formula  space group  functional  calculated band gap [eV]  measured
B4 MgS  -  HSEsol  4.44  -
YMgTl  F-43m  HSE06 hybrid DFT  0.54  -
BiF3  R-3c  HSE06 hybrid DFT  4.64  -
BaMgSn  P4/nmm  HSE06 hybrid DFT  0.00  -
Li2BeF4  I-42d  HSE06 hybrid DFT  10.39  -
NaLu2TaO6  R3  HSE06 hybrid DFT  5.66  -
CaBiWO4(AsO4)  I-4  HSE06 hybrid DFT  4.21  -
BeAl2O4  P6_3mc  PBE0  9.37  BeAl2O4 (Pnma): band gap = 9.0 eV (approximate value)
ScRh6GeP3  P-6  r2SCAN meta-GGA  0.00  -
BiSeI  Pnma  HSE06 hybrid DFT  2.09  optical gap = 1.28 eV (optical absorption)
LiCu2As2  C2/m  r²SCAN+rVV10  0.00  -
FePd(CN)2  R-3m  r2SCAN meta-GGA  0.00  -